PBEsol gives a neutral silver antisite on the indium site (AgIn) in Ag6InSb (space group Pmm2, #25) (cell size N_atoms = 32) a near-Fermi-level density of states (DOS, window half-width ≈ 0.4 eV) of 0.278 states/eV per atom.
HSE06 predicts that the (100) ordered Cd0.4Hg0.4Zn0.2Te surface (space group I-4m2, #119) (thickness t = 9.1 Å) has a calculated E_g of 1.6 eV.
PBEsol predicts that LaCoSnN (space group P4/nmm, #129) has a near-Fermi-level density of states (DOS, window half-width ≈ 0.4 eV) of 0.754 states/eV per atom, a degree of spin polarisation around E_F of -26.45 % and a maximum atom-resolved spin moment of 0.351 μB.
LDA predicts that Li2Ba2SbBi (space group P-6m2) has a m_h* (harmonic average over directions) of 0.181 m_e.
HISS predicts that the (0001) Mg3YCu3 surface (space group P63/m, #176) (thickness t = 6.5 Å) (remark: doubtful) has a near-Fermi-level density of states (DOS, window half-width ≈ 0.2 eV) of 0.341 states/eV per atom.
BLYP predicts that Y2TiPd9 (space group P4/mmm, #123) has a near-Fermi-level density of states (DOS, window half-width ≈ 0.4 eV) of 0.426 states/eV per atom.
rVV10 predicts that a two-dimensional crystal of NbW4S8Se2 (space group Cm, #8) (2-layer) has an energy of cleavage of 0.5 J/m^2.
HSE06 gives the (100) surface of Y2Sb (space group I4/mmm) (8.7 Å film) (remark: doubtful: it includes the strain energy of another functional's geometry) a surface formation energy of 0.9 J/m^2.
BLYP predicts that gallium incorporated on the zirconium sublattice (GaZr) in tetragonal zirconium dioxide (1/8 substitution) has a calculated widest band gap in the vicinity of the Fermi level of 3.981 eV and a calculated HOMO-LUMO gap of 0.000 eV. As measured, undoped ZrO2 (tetragonal, P42/nmc) has a band gap of 5.8 eV.
r2SCAN+D4 predicts that the (311) cubic calcium fluoride surface (thickness t = 8.2 Å) has an electron affinity of 1.0 eV.
PBEsol gives the (010) wurtzite-derived orthorhombic zinc tin nitride surface (space group Pna21, #33) (thickness t = 10.1 Å) an electron affinity of 5.1 eV.
PBEsol predicts that In2Ga5P3Sb4 (space group R3m, #160) has a ΔH_f of -0.2 eV per atom.
LDA predicts that the (11-20) ordered Ga0.8Al0.2P0.6As0.4 surface (space group R3m, #160) (thickness t = 7.8 Å) has a calculated E_g of 1.1 eV.
r2SCAN+SOC predicts that the (010) Y4AlSe2 surface (space group Cmcm, #63) (thickness t = 13.2 Å) has a work function Φ of 3.0 eV.
LDA predicts that Bi substituting for Si in SrCu2SiS4 (space group I-42m) (1 in 4) (remark: doubtful: it includes the strain energy of another functional's geometry) has a substitution energy E_sub of 3.3 eV.
r2SCAN gives the (100) VPt7 surface (space group I4/mmm, #139) (thickness t = 3.9 Å) a work function Φ of 5.6 eV.
r2SCAN+D4 predicts that a two-dimensional crystal of lanthanum iodide (LaI3) (space group Cmcm, #63) (1 layer thick) has a ΔH_f of -2.0 eV per atom.
r2SCAN predicts that ordered SrZn0.75Hg0.25O2 (space group R-3m, #166) has a ΔH_f of -2.1 eV per atom.
r2SCAN gives YNp3H8 (space group Pm-3m, #221) (remark: doubtful: the cells may be in different spin or electronic states, so their differences needn't come from the stated change) a mean atomic volume of 13 Å^3/atom.
r2SCAN predicts that the (110) Sr3Pd2As3 surface (space group Cmcm, #63) (thickness t = 8.1 Å) has an electron affinity of 3.2 eV.
r2SCAN+D3(BJ)-ATM gives a neutral O interstitial in Sc2Ir2O7 (space group Fd-3m) (44-atom cell, from the pure elements) a defect formation enthalpy ΔH_f of 1.2 eV.
PBEsol predicts that a (001) thin film of LiInF3 (≈13-Å-thick layer with the outermost In substituted by Tl, indices in the ordered crystal's lattice basis) has a work function Φ of 6.3 eV.
PET-MAD-S 1.6 (machine-learned potential) gives ordered AuCu2Mg0.5Zn0.5 (space group C222, #21) a polycrystalline shear wave velocity of 1.926 km s⁻¹ and a Θ_D (elastic) of 267.6 K.
vdW-DF predicts that a neutral Se vacancy (site 5 of 5) in Nb2Se9 (space group C2/c) (44-atom cell, Se-rich) (remark: doubtful: it includes the strain energy of another functional's geometry) has a defect formation enthalpy ΔH_f of 0.4 eV.